Q: What does vdW-DF-cx give for 1T-NbSe2?
A: The net moment is 0.00 μB per atom.

Task: estimate the r2SCAN+U result for NiRhF6 in R-3.
Answer: theoretical least direct gap 0.47 eV

Task: estimate the r2SCAN+rVV10 result for Ba3O2Cl2 in Pnma.
Answer: volume 30.1 Å³ per atom

Q: What does r2SCAN+rVV10 give for BaTeO3 in R3m?
A: The energy of formation is -2.06 eV per atom.